Simulation summary

SnGe4SiN8 (Pm, no. 6) was studied in PET-OMAD-S (machine-learned potential), where its heat of formation equals -0.2 eV per atom.
PdNiSi2 (P21/m, no. 11) was studied in PBE (remark: doubtful: it includes the strain energy of another functional's geometry), where its heat of formation equals -0.5 eV per atom.
Within optB88-vdW, CaB2C2 (I4/mcm, no. 140) is found to have a heat of formation of -0.5 eV per atom.
In2SeS (R3m, no. 160) was studied in PBE+D3(BJ), where its heat of formation equals -0.5 eV per atom.